{"formula": "Cu2VTeS3", "sg": "Cm", "case": "+1.5% biaxial strain in the (001) plane, other dimensions held", "xc": "rVV10", "lowest optical phonon at the zone centre (negative if imaginary) [cm⁻¹]": 72.49}
{"formula": "BaSrGe2O6", "sg": "Fm-3m", "xc": "GGA-PBEsol", "lowest optical phonon at the zone centre (negative if imaginary) [cm⁻¹]": 65.50}
{"formula": "PdHgF6", "sg": "No. 148", "xc": "PET-OMat-S (machine-learned potential)", "lowest optical phonon at the zone centre (negative if imaginary) [cm⁻¹]": 94.48}
{"formula": "TiMo2Mn", "sg": "No. 216", "xc": "r2SCAN meta-GGA", "lowest optical phonon at the zone centre (negative if imaginary) [cm⁻¹]": 223.4}
{"formula": "TiMnTe4", "sg": "No. 164", "case": "at 2 GPa", "xc": "rVV10", "lowest optical phonon at the zone centre (negative if imaginary) [cm⁻¹]": 31.58}
{"formula": "arsenic triselenide (As2Se3)", "sg": "No. 12", "case": "-1% uniaxial strain along [010]", "xc": "rVV10", "lowest optical phonon at the zone centre (negative if imaginary) [cm⁻¹]": 44.63}
{"formula": "ZrCu5Sb", "sg": "No. 123", "xc": "GGA-PBEsol", "lowest optical phonon at the zone centre (negative if imaginary) [cm⁻¹]": 56.66}
{"formula": "SiGeO4", "sg": "Cc", "case": "+1.6% biaxial strain in the (001) plane", "xc": "r2SCAN meta-GGA", "lowest optical phonon at the zone centre (negative if imaginary) [cm⁻¹]": 32.11, "mean electronic relative permittivity": 2.314, "long-wavelength refractive index (mean over directions)": 1.521}
{"formula": "NiSnF6", "sg": "No. 148", "case": "at 2.5 GPa", "xc": "HSE06 hybrid DFT", "lowest optical phonon at the zone centre (negative if imaginary) [cm⁻¹]": 140.3}
{"formula": "Ag4Cu", "sg": "No. 139", "xc": "r2SCAN meta-GGA", "lowest optical phonon at the zone centre (negative if imaginary) [cm⁻¹]": 67.01}
{"formula": "PbPtS3Se", "sg": "No. 12", "xc": "r2SCAN meta-GGA", "lowest optical phonon at the zone centre (negative if imaginary) [cm⁻¹]": 46.00, "mean lattice thermal conductivity at 300 K [W/(m K)]": 7.701, "mean lattice thermal conductivity at 300 K with a single isotope of each element [W/(m K)]": 7.781}
{"formula": "LaHfNbO6", "sg": "No. 163", "case": "+1% biaxial strain in the (0001) plane", "xc": "r2SCAN meta-GGA", "lowest optical phonon at the zone centre (negative if imaginary) [cm⁻¹]": 66.41, "mean electronic relative permittivity": 4.329, "long-wavelength refractive index (mean over directions)": 2.080, "birefringence (extraordinary less ordinary index)": -0.198}
{"formula": "Al2SeSBr2", "sg": "P-1", "case": "on the lattice of Al2SeSCl2", "xc": "PET-OMAD-S+D3(BJ) (machine-learned potential)", "remark": "doubtful: it relaxed to a cell whose proportions differ from the given one's by over 8%", "lowest optical phonon at the zone centre (negative if imaginary) [cm⁻¹]": 44.47}
{"formula": "CaHfNbIr2", "sg": "No. 119", "xc": "GGA-PBEsol", "lowest optical phonon at the zone centre (negative if imaginary) [cm⁻¹]": 110.7, "resistivity from phonons at 300 K (in the basal plane) [μΩ cm]": 25.77, "resistivity from phonons at 300 K (along c) [μΩ cm]": 28.64, "electron-phonon coupling constant λ": 0.248, "electrons' mean free path at 300 K [nm]": 7.547}
{"formula": "SrPt3P", "sg": "No. 107", "xc": "GGA-PBEsol", "lowest optical phonon at the zone centre (negative if imaginary) [cm⁻¹]": 87.96, "resistivity from phonons at 300 K (in the basal plane) [μΩ cm]": 74.50, "resistivity from phonons at 300 K (along c) [μΩ cm]": 40.24, "electron-phonon coupling constant λ": 0.724, "electrons' mean free path at 300 K [nm]": 2.540}
{"formula": "bromine monochloride (BrCl)", "sg": "No. 63", "case": "-1% biaxial strain in the (100) plane", "xc": "HSE06+D3", "lowest optical phonon at the zone centre (negative if imaginary) [cm⁻¹]": -125.0}
{"formula": "HgGeCl6", "sg": "R-3", "xc": "optB88-vdW", "lowest optical phonon at the zone centre (negative if imaginary) [cm⁻¹]": 42.80}
{"formula": "Mg2PtO4", "sg": "Cmmm", "xc": "r2SCAN meta-GGA", "lowest optical phonon at the zone centre (negative if imaginary) [cm⁻¹]": 156.1, "mean lattice thermal conductivity at 300 K [W/(m K)]": 25.24, "mean lattice thermal conductivity at 300 K with a single isotope of each element [W/(m K)]": 25.87}
{"formula": "BaSn2S3", "sg": "No. 164", "xc": "PET-MAD-S 1.6 (machine-learned potential)", "lowest optical phonon at the zone centre (negative if imaginary) [cm⁻¹]": -45.03}
{"formula": "stannous chloride (SnCl2)", "sg": "No. 12", "case": "-1.2% biaxial strain in the (100) plane", "xc": "rVV10", "lowest optical phonon at the zone centre (negative if imaginary) [cm⁻¹]": 26.06}
{"formula": "ordered Al2S2Te0.5Se0.5", "sg": "No. 8", "xc": "r2SCAN+D3(BJ)", "lowest optical phonon at the zone centre (negative if imaginary) [cm⁻¹]": 44.84}
{"formula": "Sc8In", "sg": "No. 139", "xc": "GGA-PBEsol", "lowest optical phonon at the zone centre (negative if imaginary) [cm⁻¹]": 108.4}
{"formula": "CdZnSnSe4", "sg": "No. 82", "case": "+2% biaxial strain in the (001) plane", "xc": "r2SCAN+D3(BJ)", "lowest optical phonon at the zone centre (negative if imaginary) [cm⁻¹]": 58.88, "mean electronic relative permittivity": 7.049, "long-wavelength refractive index (mean over directions)": 2.655}
{"formula": "ScCdPd4", "sg": "No. 216", "case": "on the lattice of ScCdNi4", "xc": "r2SCAN meta-GGA", "lowest optical phonon at the zone centre (negative if imaginary) [cm⁻¹]": -81.60}
{"formula": "B3P2Sb", "sg": "No. 115", "xc": "r2SCAN meta-GGA", "lowest optical phonon at the zone centre (negative if imaginary) [cm⁻¹]": 106.0}
{"formula": "hcp aluminum", "case": "+0.8% uniaxial strain along [0001]", "xc": "HISS", "lowest optical phonon at the zone centre (negative if imaginary) [cm⁻¹]": 146.8}
{"formula": "SrVZnF6", "sg": "No. 149", "xc": "r2SCAN meta-GGA", "lowest optical phonon at the zone centre (negative if imaginary) [cm⁻¹]": 91.12}
{"formula": "Al3NP2", "sg": "No. 44", "xc": "DFT-LDA", "lowest optical phonon at the zone centre (negative if imaginary) [cm⁻¹]": 138.0}
{"formula": "MgRhPtAl", "sg": "F-43m", "xc": "PET-OMat-S (machine-learned potential)", "lowest optical phonon at the zone centre (negative if imaginary) [cm⁻¹]": 144.5}
{"formula": "ordered In0.5Al1.5NAs", "sg": "No. 156", "case": "+1.2% shear strain between [1-100] and [11-20]", "xc": "MACE-MPA-0 (machine-learned potential)", "lowest optical phonon at the zone centre (negative if imaginary) [cm⁻¹]": 58.38}
{"formula": "YRhBC", "sg": "No. 129", "xc": "HSE06 hybrid DFT", "lowest optical phonon at the zone centre (negative if imaginary) [cm⁻¹]": 103.8}
{"formula": "ZrScV10", "sg": "No. 12", "xc": "MACE-MPA-0 (machine-learned potential)", "lowest optical phonon at the zone centre (negative if imaginary) [cm⁻¹]": 84.90}